{"compound": "amorphous phase of InGaZnO4 (3 K/ps quench)", "system": "O atom (neighbours Ga at 1.84 Å (which has 4 O), Ga at 1.86 Å (4 O), In at 2.18 Å (5 O)), pristine structure from quench run 3, 1 eV line broadening, absolute energy scale set by the measured peak of ZnO", "method": "r²SCAN with half a core hole", "remark": "such values missed their lab check; a learned potential made the glass", "O K-edge absorption onset at a cross section of 0.25 Mb [eV]": 532.74, "centre of gravity of the oxygen K-edge X-ray absorption spectrum over 528–548 eV [eV]": 538.97, "photon energy hν of the single maximum in the O K-edge photoabsorption cross-section [eV]": 536.3}
{"compound": "isolated neutral Cd–Pt atom pair", "system": "minimum-energy electronic state among those found", "method": "scalar-relativistic r²SCAN", "energy of the next electron configuration found above the lowest at 0.4 Å separation [eV]": 0.07, "energy of the next electron configuration found above the lowest at 0.45 Å separation [eV]": 0.22, "energy of the next electron configuration found above the lowest at 0.5 Å separation [eV]": 0.11, "energy of the next electron configuration found above the lowest at 1 Å separation [eV]": 0.65, "energy of the next electron configuration found above the lowest at 1.1 Å separation [eV]": 0.45, "energy of the next electron configuration found above the lowest at 1.2 Å separation [eV]": 0.59}